Calculated properties

## tetragonal Sn(100)/cubic RhSi(111) stack
r²SCAN+rVV10 results
ideal work of separation: 2.52 J m-2
shortest nearest-neighbor distance across the interface: 2.63 Å
contact potential difference Φ(Sn) − Φ(RhSi): -0.733 eV

## R-3m RbLuSe2(0001) on Pm-3m BaSnO3(100)
r²SCAN+rVV10 results
ideal work of separation: 0.718 J m-2
shortest nearest-neighbor distance across the interface: 2.90 Å
interfacial dipole: -2.98 eV

## I4/mmm ZrH2(101) on P-3m1 Ba5Ta4O15(0001)
r²SCAN+rVV10 results
remark: this method failed a lab check: work of separation
ideal work of separation: 0.453 J m-2

## cubic Mo₃Ga(100)/orthorhombic GeAsSe(001) stack
r²SCAN+rVV10 results
remark: this method failed a lab check: work of separation
ideal work of separation: 2.26 J m-2

## SiC(110) (F4̄3m)/rhombohedral BaTiF₆(112̄0) stack
r²SCAN+rVV10 results
ideal work of separation: 1.17 J m-2
shortest nearest-neighbor distance across the interface: 1.67 Å
interfacial dipole: 1.40 eV

## cubic Ca₃BiN(110)/cubic Ag₂O(110) stack
r²SCAN+rVV10 results
ideal work of separation: 2.65 J m-2
shortest nearest-neighbor distance across the interface: 2.25 Å
interfacial dipole: -2.31 eV

## cubic CaSe(100)/cubic KBr(100) stack
r²SCAN+rVV10 results
ideal work of separation: 0.237 J m-2
shortest nearest-neighbor distance across the interface: 3.23 Å
interfacial dipole: 0.358 eV

## orthorhombic NiGe(001)/hexagonal MoSe₂(0001) stack
r²SCAN+rVV10 results
remark: this method failed a lab check: work of separation
ideal work of separation: 0.467 J m-2

## trigonal SrGeTeO₆(0001)/trigonal CaMg₂N₂(0001) stack
r²SCAN+rVV10 results
ideal work of separation: 0.924 J m-2
shortest nearest-neighbor distance across the interface: 2.02 Å
interfacial dipole: -1.47 eV

## tetragonal Ti₅Se₄(100)/cubic GaAs(110) stack
r²SCAN+rVV10 results
remark: this method failed a lab check: work of separation
ideal work of separation: 0.454 J m-2

## P4/mmm MnIr(112) on P-4m2 HgCdTe2(100) [zincblende (110)], fit 2
r²SCAN+rVV10 results
remark: this method failed a lab check: work of separation
ideal work of separation: 1.94 J m-2

## rhombohedral KTbS₂(0001)/rhombohedral BaSiF₆(112̄0) stack
r²SCAN+rVV10 results
ideal work of separation: 0.254 J m-2
shortest nearest-neighbor distance across the interface: 2.62 Å
interfacial dipole: -0.435 eV